crystal & case & theory & remark & transition level above valence band of Si0.75Ge0.25 (+2/+1) [eV] \\
\hline
O vacancy with added H and F near the interface of SiO2 on Si0.75Ge0.25(001) strained to Si & distance from interface 1 into the Si$_{0.75}$Ge$_{0.25}$: 0.3 Å & HISS & one site in one model; a metastable level in HSE06; the same calculation in HSE06 missed its lab check & 0.66 \\